First-principles data

When Ga₃InPt₄Ba₂ (space group P4̄m2) is calculated with r²SCAN, the nearest-neighbour bond length d(Pt–Ga) is 2.57 Å, the nearest-neighbour bond length d(Pt–In) is 2.70 Å and the nearest-neighbour bond length d(Ba–Pt) is 3.40 Å.